Simulation summary

formula  system  functional  remark  Bader charge q of the cobalt atom [e]  total ligand charge by Bader partitioning [e]  outward displacement of the Co atom [angstrom]  shortest bond distance from the Co atom to the surface [angstrom]  number of unbroken bonds between the Co atom and the surface
bare CoO(100)  top Co atom (originally bonded to 5 O) carrying 2 Cl and 1 CO (the surface has 2 H on its O atoms), 1.42 nm² cell  r²SCAN+rVV10  a state may be metastable; another spin state is close in energy; its electronic state is in doubt  0.93  -1.69  2.07  2.06  1
CoCl$_{2}$(10$\bar{1}$4) with one added CoCl$_{2}$ unit  added Co atom (originally bonded to 4 Cl) carrying 1 OCH3 (the surface has 1 Cl fewer), 1.49 nm² cell  r²SCAN+rVV10  -  1.14  -0.60  0.35  2.18  3